First-principles data

With r²SCAN, we obtain for Ag3 F7 Zr1 (Cm, #8) (lattice fixed to that of Ag3TiF7) an average nearest-neighbor distance ⟨dNN⟩ of 2.123 Å and an average nearest-neighbor distance at the 7-coordinate Zr site of 2.057 Å. Calculations on T-yttrium niobate (uniaxial strain ∥ [001]: +1.5%, transverse dimensions constant) with r²SCAN yield an average nearest-neighbor distance ⟨dNN⟩ of 1.952 Å, a minimum distance from O to its nearest neighbors of 1.873 Å and a maximum first-shell bond length around oxygen of 1.873 Å.